Calculated properties

Q: What does LAK on r²SCAN geometries give for an O atom (neighbours Ga at 1.89 Å (which has 4 O), In at 2.25 Å (5 O), In at 2.29 Å (5 O), In at 2.36 Å (5 O); 2.66 Å from the defect) at an O vacancy (charge +2; the missing O was bonded to 1 In, 1 Ga and 1 Zn; nearest metals In at 2.2 Å, Zn at 2.7 Å, Ga at 2.8 Å, Zn at 3.0 Å and Zn at 3.2 Å) in low-density amorphous InGaZnO₄ (5.24 g/cm³) (remark: such values missed their lab check; a learned potential made the glass)?
A: The oxygen-17 quadrupolar coupling C_Q is -4.24 MHz and the asymmetry parameter η of the electric field gradient tensor is 0.77.